DFT results

Within r2SCAN, MnFeZn₄ (Immm, #71) is found to have a density of states within about 0.2 eV of the Fermi energy of 0.351 states/eV per atom, a near-E_F spin polarization of -38.65 % and a maximum atom-resolved spin moment of 3.818 μ_B.
Within PBEsol, TaPd2Au (I4/mmm) is found to have a density of states within about 0.2 eV of the Fermi energy of 0.601 states/eV per atom, an avg. Fermi velocity v_F of 3.514 10⁵ m/s, a shear modulus (VRH average) of 85.72 GPa, an E_VRH of 228.9 GPa, a C11 of 298.8 GPa and a C12 of 214.7 GPa.